Calculated properties

| compound | space group | case | measured | functional | remark | result |
|---|---|---|---|---|---|---|
| FeCo15Ni4 | P4/mmm | - | - | r²SCAN + SOC | - | anisotropy constant K -0.10 MJ/m³; magnetocrystalline energy -0.0069 meV per magnetic atom |
| AlIrBr6 | C2 | - | - | r²SCAN+rVV10 | - | rms vibrational amplitude of Br in the a direction at 298 K 0.111 Å; r.m.s. amplitude of vibration of bromine parallel to the b axis at 298 K 0.110 Å; root-mean-square displacement of bromine along the c axis at 298 K 0.122 Å |
| interface of In0.0625Al0.4375Ga0.5N with In0.1875Ga0.8125N grown on GaN(10−10) | - | - | - | HSE06 + SOC | this method failed a lab check: barrier for holes | valence-band edge of In0.0625Al0.4375Ga0.5N above that of In0.1875Ga0.8125N -0.400 eV |
| Sc4Ru3Pt | R-3m | - | - | DFT (r2SCAN) | - | platinum electric field gradient (V_zz) -0.19 ×10²¹ V/m²; η_Q(Pt) 0.00 |
| Y2CuAu | P2_1/m | gold-197 Mössbauer spectra | - | DFT (r2SCAN) | - | ΔE_Q(Au) 2.37 mm/s; gold electric field gradient (V_zz) 20.9 ×10²¹ V/m²; η_Q(Au) 0.66 |
| Sr2Pb2GdCu3O8 | P4/mmm | - | Sr2Pb2GdCu3O8 (phase not stated): Néel temperature 2.3 K (Gd sublattice ordering) | DFT (r2SCAN) | - | T_N 234 K; mean-field critical temperature 405 K |
| CaIrF6 | R-3 | - | - | GW (G0W0@r²SCAN) | - | calculated electronic band gap 3.0 eV |
| K5IrO6 | C2/m | iridium-193 Mössbauer spectra | - | DFT (r2SCAN) | - | ΔE_Q(Ir) -3.30 mm/s; iridium electric field gradient (V_zz) -21.3 ×10²¹ V/m²; η_Q(Ir) 0.17 |